formula & functional & remark & enthalpy change of the reaction at 298 K [eV] \\
\hline
reaction of Ru(CO)$_5$ gas with 5 O$_3$ gas to form solid ruthenium, 5 CO$_2$(g) and 5 O$_2$(g) & ωB97M(2) with measured sublimation enthalpies & the same calculation in ωB97M-V missed its lab check & -21.49 \\